Relaxed structures from a DFT study of Hf on Si's site at the Frank partial of interstitial type in Si (Fd-3m)

They can include metastable forms and reference structures, such as a clean host or a free molecule. Learned potentials proposed many of the starting structures, and made any amorphous part.

The defect in the dipole's cell (HfSi623, charge +2), relaxed in r2SCAN:
624
Lattice="20.0514 -20.3168 -0.0005 20.2121 20.3168 -0.0013 0 0 15.3992" pbc="T T T"
Si 25.358 -12.396 0.022
Si 18.646 -9.76 0.018
Si 14.13 -9.144 0.005
Si 20.894 -9.016 0.037
Si 14.143 -6.758 0.042
Si 28.003 3.091 0.023
Si 25.564 6.803 0.026
Si 18.802 9.015 0.034
Si 21.05 9.769 0.011
Si 14.335 12.391 0.022
Si 25.37 -10.053 0.056
Si 27.659 -9.532 0.096
Si 27.651 -7.151 0.108
Si 20.918 -6.667 0.073
Si 29.922 -6.589 0.117
Si 23.195 -5.989 0.09
Si 16.377 -5.892 0.064
Si 23.245 -3.619 0.123
Si 16.391 -3.514 0.113
Si 25.525 -2.92 0.141
Si 11.805 -2.812 0.118
Si 18.669 -2.737 0.119
Si 21.049 2.749 0.112
Si 23.327 3.532 0.095
Si 16.46 3.599 0.131
Si 23.335 5.914 0.052
Si 16.501 5.974 0.093
Si 9.777 6.553 0.128
Si 18.78 6.664 0.069
Si 12.047 7.128 0.113
Si 12.04 9.509 0.096
Si 14.326 10.045 0.056
Si 29.939 -4.2 0.168
Si 25.57 -0.515 0.166
Si 18.723 -0.366 0.181
Si 21 0.376 0.174
Si 14.172 2.889 0.161
Si 9.761 4.155 0.176
Si 14.182 0.47 0.273
Si 11.92 -0.297 0.423
Hf 28.058 0.434 0.515
Si 8.298 -1.341 1.472
Si 6.01 -1.135 1.598
Si 33.648 1.161 1.644
Si 31.352 1.394 1.575
Si 35.817 -1.943 1.745
Si 33.701 -1.107 1.674
Si 5.955 1.128 1.665
Si 3.844 1.959 1.744
Si 37.8 1.98 1.746
Si 22.078 18.35 1.736
Si 19.737 -19.145 1.761
Si 17.557 -15.994 1.844
Si 6.382 -4.763 1.84
Si 8.503 -3.636 1.839
Si 31.198 3.707 1.845
Si 33.321 4.807 1.848
Si 22.127 16.009 1.835
Si 19.928 19.16 1.756
Si 24.116 -16.057 1.876
Si 19.753 -15.202 1.862
Si 26.441 -13.251 1.946
Si 13.091 -13.184 1.875
Si 19.751 -12.871 1.901
Si 15.272 -12.22 1.894
Si 21.987 -12.145 1.922
Si 15.28 -9.863 1.928
Si 10.811 -9.56 1.894
Si 17.507 -9.012 1.947
Si 10.86 -7.183 1.89
Si 33.326 -4.739 1.908
Si 35.621 -4.249 1.874
Si 6.364 4.739 1.904
Si 28.842 7.242 1.889
Si 22.198 9.03 1.939
Si 28.886 9.617 1.895
Si 24.422 9.896 1.918
Si 17.706 12.149 1.918
Si 24.429 12.252 1.884
Si 19.94 12.881 1.895
Si 13.255 13.248 1.947
Si 26.612 13.228 1.864
Si 19.932 15.212 1.855
Si 28.74 -10.448 2.025
Si 22.008 -9.811 1.96
Si 24.285 -9.189 1.983
Si 31.004 -7.514 2.033
Si 24.307 -6.828 2.013
Si 17.525 -6.651 1.986
Si 26.589 -6.216 2.036
Si 12.983 -6.026 1.971
Si 19.787 -5.879 2.001
Si 12.973 -3.592 2.034
Si 19.824 -3.515 2.039
Si 22.115 -2.788 2.049
Si 15.234 -2.736 2.045
Si 24.504 2.744 2.01
Si 19.895 3.526 2.033
Si 26.753 3.652 1.986
Si 19.923 5.89 1.996
Si 26.716 6.081 1.965
Si 13.113 6.197 2.041
Si 22.184 6.668 1.974
Si 15.394 6.819 2.015
Si 8.698 7.488 2.038
Si 15.413 9.182 1.982
Si 17.689 9.812 1.956
Si 10.962 10.425 2.024
Si 26.623 -3.813 2.067
Si 22.164 -0.409 2.095
Si 24.451 0.334 2.095
Si 17.58 0.419 2.112
Si 17.606 2.795 2.057
Si 10.795 3.15 2.134
Si 13.077 3.792 2.077
Si 28.923 -3.267 2.169
Si 15.313 -0.342 2.169
Si 10.88 0.714 2.422
Si 29.027 -0.898 2.574
Si 8.826 -0.073 3.336
Si 5.029 -1.923 3.545
Si 30.943 0.079 3.46
Si 32.595 -1.593 3.641
Si 7.154 1.594 3.584
Si 34.645 1.945 3.584
Si 20.752 -18.341 3.69
Si 2.872 -1.156 3.651
Si 36.824 -1.144 3.673
Si 2.84 1.159 3.671
Si 36.799 1.172 3.666
Si 18.914 18.352 3.684
Si 20.828 -15.998 3.782
Si 23.047 -15.261 3.804
Si 16.47 -15.225 3.777
Si 16.434 -12.902 3.815
Si 23.077 -12.947 3.844
Si 18.646 -12.096 3.831
Si 11.96 -10.22 3.82
Si 9.71 -6.533 3.804
Si 5.179 -4.213 3.755
Si 9.73 -4.143 3.789
Si 32.257 -3.881 3.835
Si 7.443 3.881 3.825
Si 29.971 4.19 3.79
Si 34.513 4.24 3.766
Si 29.99 6.58 3.805
Si 32.127 7.732 3.801
Si 25.579 9.198 3.849
Si 27.738 10.267 3.819
Si 21.051 12.11 3.823
Si 27.785 12.63 3.797
Si 23.262 12.924 3.804
Si 16.617 12.951 3.84
Si 23.222 15.246 3.766
Si 16.64 15.267 3.8
Si 18.858 16.009 3.776
Si 25.359 -12.395 3.872
Si 25.373 -10.052 3.906
Si 18.652 -9.755 3.869
Si 27.661 -9.529 3.947
Si 14.121 -9.158 3.855
Si 20.9 -9.008 3.887
Si 14.14 -6.767 3.892
Si 20.927 -6.657 3.923
Si 23.207 -5.972 3.94
Si 16.374 -5.896 3.914
Si 27.916 2.832 3.924
Si 23.34 3.524 3.932
Si 23.337 5.91 3.899
Si 16.501 5.974 3.942
Si 18.78 6.664 3.918
Si 25.562 6.809 3.883
Si 18.802 9.015 3.883
Si 12.04 9.51 3.947
Si 21.049 9.768 3.86
Si 14.327 10.044 3.906
Si 14.337 12.389 3.872
Si 27.659 -7.146 3.96
Si 29.939 -6.608 3.99
Si 23.253 -3.595 3.973
Si 16.39 -3.517 3.962
Si 25.541 -2.89 3.995
Si 11.804 -2.813 3.968
Si 18.669 -2.738 3.967
Si 18.728 -0.366 4.024
Si 21.01 0.374 4.011
Si 21.056 2.747 3.956
Si 14.172 2.888 4.01
Si 16.46 3.599 3.979
Si 9.761 4.154 4.025
Si 9.776 6.553 3.978
Si 12.046 7.128 3.963
Si 29.954 -4.229 4.051
Si 25.554 -0.467 4.075
Si 14.181 0.469 4.121
Si 27.83 0.282 4.249
Si 11.919 -0.298 4.272
Si 8.294 -1.34 5.322
Si 6.006 -1.135 5.449
Si 31.422 1.366 5.41
Si 5.95 1.129 5.516
Si 33.701 1.15 5.506
Si 19.739 -19.145 5.615
Si 35.87 -1.956 5.62
Si 33.771 -1.114 5.567
Si 3.838 1.958 5.597
Si 37.804 1.981 5.602
Si 22.075 18.353 5.586
Si 19.924 19.16 5.608
Si 24.115 -16.057 5.726
Si 17.561 -15.993 5.697
Si 19.756 -15.201 5.713
Si 13.085 -13.196 5.724
Si 15.268 -12.225 5.743
Si 10.81 -9.567 5.742
Si 10.86 -7.187 5.739
Si 6.38 -4.761 5.691
Si 35.632 -4.257 5.728
Si 8.501 -3.635 5.69
Si 31.193 3.67 5.694
Si 33.311 4.794 5.698
Si 28.838 7.225 5.736
Si 28.887 9.605 5.74
Si 24.427 12.255 5.735
Si 19.94 12.881 5.744
Si 26.609 13.23 5.716
Si 19.933 15.213 5.705
Si 22.126 16.012 5.684
Si 26.441 -13.252 5.797
Si 19.754 -12.869 5.752
Si 21.99 -12.142 5.772
Si 15.277 -9.868 5.777
Si 22.011 -9.807 5.809
Si 24.288 -9.183 5.832
Si 17.505 -9.014 5.796
Si 17.524 -6.653 5.835
Si 12.982 -6.029 5.819
Si 33.335 -4.743 5.757
Si 26.739 3.606 5.848
Si 6.363 4.738 5.753
Si 19.922 5.889 5.844
Si 26.723 6.051 5.802
Si 22.183 6.665 5.821
Si 22.196 9.029 5.787
Si 15.414 9.181 5.831
Si 17.689 9.812 5.805
Si 24.419 9.899 5.769
Si 17.706 12.148 5.767
Si 13.261 13.245 5.8
Si 28.742 -10.448 5.875
Si 31.011 -7.525 5.897
Si 24.311 -6.819 5.862
Si 26.593 -6.205 5.885
Si 19.786 -5.88 5.85
Si 26.628 -3.796 5.915
Si 12.973 -3.594 5.882
Si 19.82 -3.516 5.888
Si 22.109 -2.788 5.899
Si 15.233 -2.737 5.893
Si 22.145 -0.411 5.945
Si 24.481 2.747 5.872
Si 17.606 2.795 5.904
Si 19.896 3.525 5.878
Si 13.078 3.79 5.926
Si 13.114 6.195 5.89
Si 15.394 6.818 5.864
Si 8.698 7.488 5.888
Si 10.965 10.417 5.882
Si 28.908 -3.157 5.972
Si 15.312 -0.343 6.016
Si 24.418 0.349 5.978
Si 17.58 0.419 5.955
Si 10.795 3.149 5.983
Si 28.82 -0.709 6.279
Si 10.88 0.714 6.271
Si 8.827 -0.072 7.184
Si 30.855 0.073 7.242
Si 5.024 -1.919 7.396
Si 7.154 1.593 7.433
Si 34.659 1.944 7.45
Si 20.745 -18.341 7.548
Si 32.535 -1.587 7.463
Si 2.865 -1.156 7.505
Si 36.847 -1.144 7.546
Si 2.834 1.159 7.526
Si 36.809 1.172 7.527
Si 18.931 18.349 7.549
Si 20.828 -15.998 7.634
Si 16.468 -15.225 7.627
Si 5.176 -4.209 7.605
Si 9.73 -4.145 7.637
Si 29.965 4.178 7.638
Si 34.51 4.238 7.617
Si 32.123 7.727 7.649
Si 27.785 12.624 7.643
Si 23.219 15.251 7.615
Si 18.863 16.006 7.629
Si 23.048 -15.261 7.654
Si 16.433 -12.902 7.664
Si 23.077 -12.946 7.694
Si 25.36 -12.393 7.722
Si 18.645 -12.096 7.68
Si 11.958 -10.224 7.669
Si 18.651 -9.755 7.718
Si 14.119 -9.161 7.704
Si 20.899 -9.008 7.737
Si 14.138 -6.769 7.741
Si 9.71 -6.536 7.652
Si 32.255 -3.88 7.675
Si 7.442 3.88 7.674
Si 23.333 5.911 7.75
Si 29.987 6.571 7.652
Si 25.564 6.792 7.723
Si 18.801 9.016 7.732
Si 25.58 9.187 7.692
Si 21.048 9.768 7.709
Si 27.739 10.259 7.663
Si 21.049 12.11 7.672
Si 14.341 12.387 7.724
Si 16.621 12.947 7.694
Si 23.258 12.931 7.652
Si 16.646 15.262 7.654
Si 25.373 -10.049 7.755
Si 27.662 -9.526 7.795
Si 27.656 -7.141 7.807
Si 20.925 -6.657 7.772
Si 29.925 -6.568 7.821
Si 23.204 -5.971 7.789
Si 16.372 -5.898 7.763
Si 23.247 -3.595 7.824
Si 16.387 -3.518 7.811
Si 25.533 -2.887 7.846
Si 11.804 -2.813 7.817
Si 18.665 -2.739 7.816
Si 21.044 2.748 7.808
Si 27.897 2.836 7.796
Si 23.322 3.53 7.791
Si 16.461 3.598 7.828
Si 16.501 5.973 7.791
Si 9.777 6.551 7.827
Si 18.779 6.664 7.767
Si 12.049 7.12 7.814
Si 12.044 9.499 7.797
Si 14.329 10.042 7.756
Si 29.938 -4.163 7.863
Si 25.521 -0.463 7.944
Si 18.717 -0.367 7.872
Si 20.992 0.376 7.86
Si 14.173 2.888 7.859
Si 9.761 4.152 7.875
Si 14.182 0.469 7.969
Si 11.919 -0.298 8.12
Si 27.777 0.313 8.111
Si 8.297 -1.34 9.169
Si 31.367 1.354 9.226
Si 6.01 -1.135 9.297
Si 33.654 1.15 9.342
Si 33.716 -1.115 9.402
Si 5.954 1.129 9.366
Si 3.843 1.958 9.446
Si 22.076 18.351 9.446
Si 19.731 -19.145 9.477
Si 17.559 -15.994 9.547
Si 6.381 -4.76 9.538
Si 8.502 -3.635 9.537
Si 35.827 -1.949 9.463
Si 37.793 1.979 9.47
Si 31.187 3.662 9.541
Si 33.306 4.79 9.547
Si 22.126 16.01 9.538
Si 19.925 19.159 9.475
Si 24.116 -16.057 9.576
Si 19.755 -15.202 9.562
Si 26.441 -13.252 9.646
Si 13.083 -13.199 9.572
Si 19.753 -12.871 9.601
Si 15.266 -12.227 9.591
Si 21.988 -12.144 9.621
Si 15.276 -9.87 9.626
Si 10.809 -9.567 9.59
Si 17.503 -9.016 9.645
Si 10.859 -7.187 9.587
Si 33.333 -4.742 9.601
Si 35.628 -4.255 9.574
Si 6.364 4.738 9.603
Si 28.838 7.223 9.584
Si 22.195 9.031 9.636
Si 28.887 9.604 9.587
Si 24.416 9.904 9.606
Si 17.707 12.147 9.622
Si 24.426 12.258 9.577
Si 19.941 12.88 9.597
Si 13.258 13.246 9.646
Si 26.609 13.232 9.56
Si 19.933 15.212 9.559
Si 28.741 -10.45 9.722
Si 22.009 -9.809 9.659
Si 24.286 -9.186 9.681
Si 31.007 -7.521 9.72
Si 24.306 -6.822 9.712
Si 17.521 -6.655 9.684
Si 26.588 -6.21 9.733
Si 12.982 -6.029 9.668
Si 19.783 -5.882 9.7
Si 12.972 -3.594 9.732
Si 19.815 -3.519 9.738
Si 15.233 -2.737 9.743
Si 24.467 2.751 9.726
Si 19.892 3.526 9.732
Si 26.723 3.621 9.707
Si 19.919 5.89 9.694
Si 26.716 6.062 9.655
Si 13.114 6.194 9.742
Si 22.18 6.668 9.671
Si 15.395 6.817 9.715
Si 8.698 7.486 9.737
Si 15.415 9.181 9.683
Si 17.69 9.811 9.657
Si 10.963 10.419 9.718
Si 26.62 -3.802 9.761
Si 28.898 -3.161 9.816
Si 22.101 -2.79 9.75
Si 22.114 -0.413 9.796
Si 17.576 0.419 9.807
Si 24.373 0.352 9.829
Si 17.603 2.795 9.756
Si 10.796 3.149 9.833
Si 13.079 3.789 9.777
Si 15.31 -0.343 9.866
Si 28.806 -0.71 10.096
Si 10.882 0.713 10.121
Si 8.829 -0.074 11.033
Si 30.819 0.085 11.092
Si 5.034 -1.923 11.246
Si 32.498 -1.582 11.316
Si 7.158 1.593 11.283
Si 34.596 1.931 11.308
Si 20.755 -18.341 11.397
Si 2.878 -1.156 11.355
Si 36.803 -1.146 11.398
Si 2.842 1.158 11.375
Si 36.762 1.17 11.382
Si 18.898 18.352 11.401
Si 20.829 -15.998 11.483
Si 23.048 -15.262 11.504
Si 16.464 -15.23 11.475
Si 16.43 -12.906 11.513
Si 23.076 -12.948 11.544
Si 18.642 -12.099 11.529
Si 11.959 -10.22 11.517
Si 9.71 -6.532 11.499
Si 5.18 -4.214 11.455
Si 9.731 -4.142 11.486
Si 32.255 -3.883 11.52
Si 7.444 3.881 11.524
Si 29.966 4.179 11.484
Si 34.505 4.232 11.465
Si 29.991 6.575 11.5
Si 32.125 7.731 11.496
Si 25.572 9.212 11.532
Si 27.737 10.27 11.506
Si 21.052 12.109 11.524
Si 27.785 12.632 11.489
Si 23.263 12.923 11.503
Si 16.616 12.951 11.544
Si 23.223 15.244 11.467
Si 16.638 15.267 11.505
Si 18.855 16.008 11.479
Si 25.358 -12.397 11.571
Si 25.37 -10.054 11.603
Si 18.648 -9.758 11.567
Si 27.659 -9.535 11.643
Si 14.12 -9.159 11.553
Si 20.897 -9.012 11.586
Si 14.138 -6.768 11.591
Si 20.921 -6.661 11.622
Si 23.199 -5.977 11.639
Si 16.372 -5.897 11.613
Si 27.883 2.856 11.648
Si 23.33 5.918 11.599
Si 16.501 5.973 11.642
Si 18.78 6.663 11.619
Si 25.549 6.829 11.558
Si 18.802 9.015 11.584
Si 12.04 9.509 11.644
Si 21.05 9.768 11.56
Si 14.326 10.044 11.606
Si 14.335 12.39 11.573
Si 27.652 -7.155 11.651
Si 29.927 -6.606 11.653
Si 29.95 -4.225 11.668
Si 23.239 -3.601 11.674
Si 16.387 -3.518 11.662
Si 25.524 -2.898 11.692
Si 11.805 -2.812 11.667
Si 18.665 -2.739 11.668
Si 18.71 -0.367 11.725
Si 20.982 0.377 11.716
Si 21.044 2.75 11.662
Si 14.173 2.888 11.711
Si 23.324 3.534 11.651
Si 16.46 3.598 11.68
Si 9.762 4.154 11.725
Si 9.777 6.552 11.677
Si 12.047 7.127 11.662
Si 25.475 -0.473 11.779
Si 14.183 0.469 11.821
Si 27.715 0.316 11.894
Si 11.921 -0.297 11.971
Si 8.3 -1.341 13.021
Si 6.013 -1.135 13.149
Si 31.277 1.33 13.129
Si 5.958 1.128 13.216
Si 33.583 1.15 13.213
Si 19.732 -19.146 13.316
Si 35.779 -1.939 13.324
Si 33.652 -1.113 13.274
Si 3.847 1.959 13.296
Si 37.794 1.979 13.303
Si 22.079 18.35 13.287
Si 19.929 19.159 13.309
Si 24.117 -16.057 13.426
Si 17.557 -15.995 13.395
Si 19.753 -15.203 13.411
Si 13.083 -13.195 13.419
Si 15.267 -12.227 13.439
Si 10.811 -9.558 13.437
Si 10.859 -7.181 13.435
Si 6.383 -4.764 13.39
Si 35.618 -4.25 13.426
Si 8.504 -3.636 13.389
Si 31.181 3.665 13.395
Si 33.304 4.79 13.391
Si 28.84 7.248 13.426
Si 28.885 9.62 13.43
Si 24.429 12.252 13.433
Si 19.941 12.88 13.445
Si 26.612 13.227 13.413
Si 19.932 15.212 13.406
Si 22.127 16.008 13.386
Si 26.441 -13.252 13.496
Si 19.75 -12.872 13.451
Si 21.986 -12.147 13.471
Si 15.276 -9.868 13.475
Si 22.006 -9.812 13.509
Si 24.283 -9.192 13.53
Si 17.504 -9.016 13.495
Si 17.522 -6.654 13.534
Si 12.983 -6.026 13.518
Si 33.324 -4.738 13.455
Si 26.723 3.701 13.535
Si 6.364 4.739 13.453
Si 19.922 5.89 13.546
Si 26.704 6.11 13.476
Si 22.182 6.669 13.524
Si 22.197 9.031 13.488
Si 15.413 9.182 13.532
Si 17.689 9.812 13.506
Si 24.422 9.897 13.466
Si 17.706 12.149 13.47
Si 13.252 13.249 13.497
Si 28.74 -10.449 13.573
Si 31.001 -7.516 13.578
Si 24.3 -6.831 13.56
Si 26.584 -6.229 13.579
Si 19.784 -5.882 13.55
Si 26.611 -3.826 13.607
Si 12.973 -3.592 13.582
Si 19.819 -3.518 13.589
Si 28.927 -3.272 13.614
Si 22.107 -2.789 13.604
Si 15.234 -2.736 13.594
Si 22.12 -0.408 13.644
Si 17.604 2.795 13.607
Si 24.487 2.756 13.579
Si 19.892 3.526 13.585
Si 13.078 3.792 13.626
Si 13.113 6.197 13.591
Si 15.394 6.818 13.565
Si 8.698 7.487 13.587
Si 10.961 10.424 13.572
Si 15.312 -0.342 13.72
Si 24.381 0.349 13.688
Si 17.579 0.419 13.663
Si 10.796 3.15 13.684
Si 28.577 -0.917 13.83
Si 10.883 0.714 13.971
Si 8.83 -0.074 14.885
Si 30.68 0.099 15.038
Si 5.031 -1.923 15.095
Si 7.159 1.593 15.134
Si 34.619 1.943 15.129
Si 20.753 -18.341 15.239
Si 32.415 -1.568 15.188
Si 2.874 -1.157 15.201
Si 36.826 -1.144 15.225
Si 2.841 1.158 15.221
Si 36.778 1.172 15.217
Si 18.915 18.351 15.236
Si 20.828 -15.998 15.332
Si 16.464 -15.227 15.323
Si 5.179 -4.213 15.305
Si 9.732 -4.144 15.337
Si 34.505 4.239 15.309
Si 30.028 4.33 15.334
Si 30.027 6.672 15.349
Si 32.153 7.776 15.347
Si 27.787 12.626 15.344
Si 23.222 15.245 15.316
Si 18.856 16.007 15.327
Si 23.047 -15.261 15.353
Si 16.429 -12.904 15.363
Si 23.076 -12.947 15.393
Si 18.641 -12.1 15.379
Si 11.971 -10.19 15.367
Si 9.711 -6.535 15.352
Si 32.246 -3.879 15.381
Si 7.443 3.881 15.374
Si 25.581 9.194 15.395
Si 27.741 10.261 15.363
Si 21.052 12.11 15.373
Si 23.262 12.924 15.354
Si 16.616 12.952 15.391
Si 16.637 15.269 15.352
